Calculated properties

Compound & Symmetry & Case & Method & Result \\
\hline
Al$_3$Nb & I4/mmm & disorder due to antisite defects, D0₂₂ structure, long-range order parameter S = 0.89, with 1 for perfect order and 0 for a random alloy & DFT (PBEsol) & minimum Nb–Nb nearest-neighbor distance 2.77 angstrom; shortest Nb–Al distance 2.67 angstrom; minimum Al–Al nearest-neighbor distance 2.64 angstrom \\
NbSi$_2$ & P6$_2$22 & randomly located silicon vacancy defects (V_Si), 9% of Si sites, equivalent to 5.8 per 100 total lattice sites & DFT (PBEsol) & minimum Nb–Nb nearest-neighbor distance 3.02 angstrom; shortest Nb–Si distance 2.55 angstrom; minimum Si–Si nearest-neighbor distance 2.46 angstrom \\